Simulation summary

At the DFT (PBEsol) level, cubic NiCu (Pm-3m) shows a DOS(E_F) of 1.440 states/eV per atom, a mean Fermi velocity ⟨v_F⟩ of 1.911 10⁵ m/s, a degree of spin polarisation around E_F of -66.48 %, a largest single-site spin moment (m_max) of 0.177 μ_B and a ΔE relative to the CuPt-type structure of 78.14 meV per atom.
According to RPBE, Ni2GeSi (P21/m) (at 4 GPa) has a DOS(E_F) of 0.255 states/eV per atom.
At the DFT (PBEsol) level, rutile molybdenum dioxide shows a DOS(E_F) of 0.551 states/eV per atom and a degree of spin polarisation around E_F of 28.84 %.
At the RPBE level, hexagonal TiWAl (P-6m2) (under an applied pressure of 5 GPa) shows a DOS(E_F) of 0.453 states/eV per atom and a mean Fermi velocity ⟨v_F⟩ of 4.980 10⁵ m/s.
At the DFT (r2SCAN) level, hexagonal Mn6IrPt (P-6m2) (+1.5% (0001) biaxial strain, out-of-plane dimension fixed) shows a DOS(E_F) of 0.843 states/eV per atom.
According to RPBE, orthorhombic Mo2Co3Pt3 (Pmmm) has a DOS(E_F) of 1.212 states/eV per atom, a degree of spin polarisation around E_F of 24.50 % and a largest single-site spin moment (m_max) of 0.748 μ_B.
According to DFT (LDA), FeCo2Ni3 (C2/m) has a DOS(E_F) of 1.195 states/eV per atom, a degree of spin polarisation around E_F of -70.84 % and a largest single-site spin moment (m_max) of 2.528 μ_B.
At the DFT (LDA) level, Pb2BiAsO6 (P4/mmm) shows a DOS(E_F) of 0.185 states/eV per atom.
At the DFT (PBE) level, orthorhombic MgCoAu (Amm2) (under an applied pressure of 10 GPa) shows a DOS(E_F) of 0.726 states/eV per atom, a degree of spin polarisation around E_F of -51.59 % and a largest single-site spin moment (m_max) of 1.484 μ_B.
At the PBE+D3(BJ) level, tetragonal BaSnO2Te (P4/mmm) shows a DOS(E_F) of 0.335 states/eV per atom.
At the WC level, tetragonal NbSnC2 (P-4m2) shows a DOS(E_F) of 0.525 states/eV per atom and a mean Fermi velocity ⟨v_F⟩ of 4.214 10⁵ m/s.
According to DFT (LDA), tetragonal Pb2BiTaO6 (P4/mmm) has a DOS(E_F) of 0.199 states/eV per atom.
According to DFT (PBEsol), rhombohedral Al2PBi (R-3m) (ε_biax = -2.4% in the (0001) plane) has a DOS(E_F) of 0.391 states/eV per atom, a mean Fermi velocity ⟨v_F⟩ of 11.05 10⁵ m/s, an E_strained − E_unstrained of 8.879 meV per atom and a direction-averaged in-plane stress σ_ip (positive for tension) of -3.071 GPa.
At the PBE+SOC level, orthorhombic Ta2SiGe (Pmmm) shows a DOS(E_F) of 0.454 states/eV per atom and a mean Fermi velocity ⟨v_F⟩ of 7.094 10⁵ m/s.
According to RPBE, Co (Fm-3m) (no spin) has a DOS(E_F) of 2.292 states/eV per atom, a mean Fermi velocity ⟨v_F⟩ of 3.064 10⁵ m/s and an energy relative to the ferromagnetically initialized state of 243.4 meV per Co atom.
According to DFT (PBE), hexagonal vanadium carbide (P63/mmc) (atoms initially in the NiAs-type arrangement) has a DOS(E_F) of 0.780 states/eV per atom, a mean Fermi velocity ⟨v_F⟩ of 2.673 10⁵ m/s and an energy relative to the rock-salt phase of 238.1 meV per atom.
According to PBE+D3(BJ), TaMoS2Se2 (P3m1) has a DOS(E_F) of 0.494 states/eV per atom.
At the DFT (r2SCAN) level, tetragonal ZrVC2 (P4/mmm) (ε_biax = +3% in the (001) plane) shows a DOS(E_F) of 0.485 states/eV per atom, a mean Fermi velocity ⟨v_F⟩ of 4.100 10⁵ m/s, an E_strained − E_unstrained of 31.91 meV per atom and a direction-averaged in-plane stress σ_ip (positive for tension) of 14.56 GPa.
According to PBE+U, InCuS (Cmme) has a DOS(E_F) of 0.164 states/eV per atom.
At the PBE+D3(BJ) level, tetragonal Al3Cu (I4/mmm) shows a DOS(E_F) of 0.334 states/eV per atom and a mean Fermi velocity ⟨v_F⟩ of 12.83 10⁵ m/s.
According to DFT (PBE), rock-salt TiN (Fm-3m) (at 12 GPa) has a DOS(E_F) of 0.408 states/eV per atom and a mean Fermi velocity ⟨v_F⟩ of 7.323 10⁵ m/s.
Experimentally, Fe0.5Ni0.5 (alloy, Fm-3m) at ambient pressure has an ordered moment of 2.54 μB (single crystal, for Fe, 300 K, disordered, neutron scattering). At the DFT (LDA) level, tetrataenite (NiFe) (under an applied pressure of 15 GPa) shows a DOS(E_F) of 0.888 states/eV per atom, a mean Fermi velocity ⟨v_F⟩ of 3.361 10⁵ m/s, a degree of spin polarisation around E_F of 13.09 % and a largest single-site spin moment (m_max) of 2.115 μ_B.
At the DFT (r2SCAN) level, monoclinic PdNi3Ge4 (Pm) shows a DOS(E_F) of 0.255 states/eV per atom.
At the DFT (PBE) level, WTiO4 (Cmmm) (+0.75% uniaxial strain along [001]) shows a DOS(E_F) of 0.651 states/eV per atom, an E_strained − E_unstrained of 0.448 meV per atom and an applied uniaxial stress (σ > 0 for tension) of 1.918 GPa.